Crystal & System & Theory & Remark & Result \\
\hline
acetylacetone (enol) adsorbed on amorphous Si2N2O with 1.7 NH2, 3.4 OH and 3.4 NH per nm² & coverage 0.85 per nm², intact & ωB97M-V//r2SCAN+rVV10 & not checked against measurements; one small patch, and a learned potential made the glass; the surface is metastable, as it has a lower form & E$_{slab}$+ads − E$_{slab}$ − E$_{ads}$,free -0.86 eV \\
CH$_3$ adsorbed on Al$_3$Sc(111) exposing both Al and Sc atoms & - & rev-vdW-DF2 & this method missed its lab check & chemisorption or physisorption energy (negative if bound) -2.17 eV; formation energy relative to CH$_4$(g) and H$_2$(g) 0.29 eV \\
atomic fluorine on Ru(0001) precovered with a monolayer of H at fcc hollow sites & areal density of adsorbates: 0.99 nm⁻² & r2SCAN+rVV10 & not checked against measurements; at best metastable, as a reacted form is lower in r2SCAN+rVV10 & E$_{slab}$+ads − E$_{slab}$ − E$_{ads}$,free -2.86 eV; E(adsorbate/surface) − E(surface) − ½E(F$_2$) -2.00 eV \\
H$_2$S on amorphous HfO$_2$ bearing 6.7 nm⁻² F & adsorbed without dissociation, 0.84/nm² & ωB97M-V//r2SCAN+rVV10 & not checked against measurements; one small patch, and a learned potential made the glass; the surface is metastable, as it has a lower form & E$_{slab}$+ads − E$_{slab}$ − E$_{ads}$,free -0.82 eV \\
Si$_5$H$_{12}$ adsorbed on the hydroxylated α-Al$_2$O$_3$ (0001) surface (15.3 bridging OH nm⁻²) & adsorbed without dissociation, 0.73/nm² & RPBE-D3//r2SCAN+rVV10 & not checked against measurements & E$_{slab}$+ads − E$_{slab}$ − E$_{ads}$,free -0.56 eV \\
SiH$_3$Cl on the Ni/Si-terminated NiSi(010) surface (b < a < c setting) & - & optB88-vdW//rev-vdW-DF2 & the same calculation in rev-vdW-DF2 missed its lab check; some starts fell apart, so it may be short-lived & chemisorption or physisorption energy (negative if bound) -0.85 eV; formation energy E$_f$ with respect to gaseous SiH$_4$, HCl and H$_2$ -1.63 eV \\
SiH2(NMe2)2 adsorbed on Si(100)-(2×1), with one OH and one H on each dimer, and every OH on the same side of the row & adsorbed without dissociation, 0.85/nm² & HSE06-D3//r2SCAN+rVV10 & not checked against measurements & E$_{slab}$+ads − E$_{slab}$ − E$_{ads}$,free -0.88 eV \\
adsorbed SiH$_3$(NiPr$_2$) on a dried amorphous SiO$_2$ surface having strained, exposed Si atoms and 1.4 free OH groups per nm² & adsorbed without dissociation, 0.69/nm² & RPBE-D3//r2SCAN+rVV10 & the same calculation in r2SCAN+rVV10 missed its lab check; one small patch, and a learned potential made the glass; the surface is metastable, as it has a lower form; at best metastable, as a reacted form is lower in r2SCAN+rVV10 & E$_{slab}$+ads − E$_{slab}$ − E$_{ads}$,free -1.31 eV \\